DFT results

1. BaAu<sub>3</sub>Bi<sub>3</sub> (space group #176): r2SCAN meta-GGA density of states within about 0.4 eV of the Fermi level 0.362 states/eV per atom
2. La<sub>3</sub>Ti<sub>4</sub>O<sub>12</sub> (space group #38): HSE06 hybrid DFT density of states within about 0.4 eV of the Fermi level 0.204 states/eV per atom
3. MgSc<sub>3</sub>Ru<sub>2</sub> (space group #123), Ir<sub>Ru</sub>, sublattice concentration 1/8: r2SCAN meta-GGA density of states within about 0.4 eV of the Fermi level 0.492 states/eV per atom
4. TiNi5Si (space group P4/mmm), Fe substituting for Ni (12-fold site), 1 in 20: r²SCAN+rVV10 density of states within about 0.4 eV of the Fermi level 0.431 states/eV per atom
5. Sr<sub>2</sub>CaInN (space group #123), Zr<sub>Sr</sub>, sublattice concentration 1/16: HSE06 hybrid DFT density of states within about 0.4 eV of the Fermi level 0.567 states/eV per atom
6. BaPtSi<sub>3</sub> (space group #107), Pt<sub>Si</sub><sup>×</sup> (5-fold site), supercell of 25 atoms: r2SCAN meta-GGA density of states within about 0.4 eV of the Fermi level 0.301 states/eV per atom
7. In11SnSe12 (space group Cm): r2SCAN meta-GGA density of states within about 0.4 eV of the Fermi level 0.158 states/eV per atom
8. GeSi<sub>8</sub>C (space group #160), Pb<sub>Si</sub> (site 1 of 8), sublattice concentration 1/32: r2SCAN meta-GGA density of states within about 0.4 eV of the Fermi level 0.085 states/eV per atom
9. CaY<sub>3</sub>Si<sub>8</sub> (space group #115), V<sub>Si</sub><sup>×</sup> (site 2 of 4), supercell of 48 atoms: HSE06 hybrid DFT density of states within about 0.4 eV of the Fermi level 0.280 states/eV per atom
10. Ti6Ni7Al16 (space group Fm-3m), Co substituting for Ni (site 1 of 2), 1 in 7: r2SCAN meta-GGA density of states within about 0.4 eV of the Fermi level 0.382 states/eV per atom
11. La<sub>2</sub>Pd<sub>3</sub>TiGe<sub>4</sub> (space group #115), V<sub>Pd</sub><sup>×</sup> (4-fold site), supercell of 30 atoms: MS1 density of states within about 0.4 eV of the Fermi level 0.496 states/eV per atom
12. La2Pd4As3Te (space group P-4m2): r2SCAN meta-GGA density of states within about 0.4 eV of the Fermi level 0.453 states/eV per atom
13. Ca<sub>2</sub>Ir<sub>3</sub>AuGe<sub>4</sub> (space group #115), V<sub>Ge</sub><sup>×</sup> (site 2 of 3), supercell of 40 atoms: DFT (PBEsol) density of states within about 0.4 eV of the Fermi level 0.561 states/eV per atom
14. RhPtCu<sub>2</sub> (space group #123): r2SCAN meta-GGA density of states within about 0.4 eV of the Fermi level 1.319 states/eV per atom
15. Sr2AuIn3 (space group Cm): HSE06 hybrid DFT density of states within about 0.4 eV of the Fermi level 0.398 states/eV per atom
16. ordered Zr<sub>0.5</sub>Ti<sub>3.5</sub>AuAg (space group #107): DFT (PBEsol) density of states within about 0.4 eV of the Fermi level 0.764 states/eV per atom, energy of mixing from Zr4AuAg and Ti4AuAg in the P4/mmm structure 11.52 meV/atom
17. ZrTi<sub>2</sub>Co<sub>3</sub>Cu<sub>6</sub> (space group #69): DFT (PBEsol) density of states within about 0.4 eV of the Fermi level 0.415 states/eV per atom, shear modulus (Hill average) 63.74 GPa, Young's modulus (Hill average) 171.1 GPa, highest zone-centre vibration of the computed cell 276.9 cm⁻¹, energy of mixing from ZrCoCu2 and TiCoCu2 in the I4/mmm structure 8.669 meV/atom, Poisson's ratio (Hill average) 0.342
18. Zr<sub>2</sub>Ti<sub>3</sub>CrN<sub>6</sub> (space group #12), V<sub>Ti</sub><sup>×</sup> (site 1 of 2), supercell of 24 atoms: TM density of states within about 0.4 eV of the Fermi level 0.339 states/eV per atom, spin polarisation near the Fermi level -3.15 %, net spin moment of the cell 4.083 μB, largest spin moment on one atom 2.218 μB
19. NiGaSi<sub>2</sub>O<sub>6</sub> (space group #146): r2SCAN meta-GGA density of states within about 0.4 eV of the Fermi level 0.256 states/eV per atom, spin polarisation near the Fermi level -87.54 %, largest spin moment on one atom 1.397 μB
20. Mg9CdAu6 (space group P-6), close pair: r2SCAN meta-GGA density of states within about 0.4 eV of the Fermi level 0.312 states/eV per atom, interaction energy of the pair (negative for attraction) 0.072 eV
21. B11 TiAu, Ag<sub>Au</sub>, 25% Ag-doped: DFT (PBEsol) density of states within about 0.4 eV of the Fermi level 0.596 states/eV per atom
22. MnFe<sub>4</sub>PdNi<sub>4</sub> (space group #99), Pt<sub>Fe</sub> (site 2 of 4), 25% Pt-doped: r2SCAN meta-GGA density of states within about 0.4 eV of the Fermi level 0.791 states/eV per atom, spin polarisation near the Fermi level -59.34 %, largest spin moment on one atom 3.895 μB
23. Hf<sub>3</sub>S<sub>3</sub>Se<sub>2</sub>Te (space group #156), P<sub>Te</sub>, sublattice concentration 1/4: TM density of states within about 0.4 eV of the Fermi level 0.128 states/eV per atom
24. Ti<sub>2</sub>Ag (space group #139), Rh<sub>Ag</sub>, sublattice concentration 1/9: DFT (PBEsol) density of states within about 0.4 eV of the Fermi level 0.731 states/eV per atom
25. Sr<sub>2</sub>TaRuO<sub>6</sub> (space group #225), Bi<sub>Ta</sub>, sublattice concentration 1/4: WC density of states within about 0.4 eV of the Fermi level 0.303 states/eV per atom, spin polarisation near the Fermi level -55.07 %, net spin moment of the cell 5.955 μB, largest spin moment on one atom 1.159 μB
26. MnGa4 (space group R-3m), Ru substituting for Mn, 1 in 6: DFT (PBEsol) density of states within about 0.4 eV of the Fermi level 0.460 states/eV per atom, spin polarisation near the Fermi level 8.87 %, net spin moment of the cell 0.234 μB, largest spin moment on one atom 1.260 μB
27. Fe3Al (space group Fm-3m), Au substituting for Al, 1 in 8: DFT-LDA density of states within about 0.4 eV of the Fermi level 1.119 states/eV per atom, spin polarisation near the Fermi level -28.95 %, net spin moment of the cell 48.47 μB, largest spin moment on one atom 2.376 μB
28. Zr3NiIrPdAl3 (space group P-6): vdW-DF density of states within about 0.4 eV of the Fermi level 0.482 states/eV per atom
29. NiSnSb (space group #166): HSE06 hybrid DFT density of states within about 0.4 eV of the Fermi level 0.390 states/eV per atom, shear modulus (Hill average) 22.23 GPa, Young's modulus (Hill average) 61.79 GPa, elastic constant C11 119.3 GPa, elastic constant C12 76.87 GPa, elastic constant C13 84.99 GPa
30. VWCo2Ge2 (space group Pmn21): r²SCAN+rVV10 density of states within about 0.4 eV of the Fermi level 0.686 states/eV per atom, energy of mixing from VCoGe and WCoGe in the Pnma structure -7.646 meV/atom
31. TaMoS<sub>3</sub>Te (space group #44), V<sub>S</sub><sup>×</sup> (site 2 of 3), supercell of 24 atoms: rVV10 (remark: doubtful: the cells may differ in a second way, such as a distortion that only some of them made, so their differences needn't come from the stated change) density of states within about 0.4 eV of the Fermi level 0.450 states/eV per atom
32. Hf<sub>2</sub>MnIr (space group #123), Ni<sub>Ir</sub>, sublattice concentration 1/8: r²SCAN+rVV10 density of states within about 0.4 eV of the Fermi level 0.374 states/eV per atom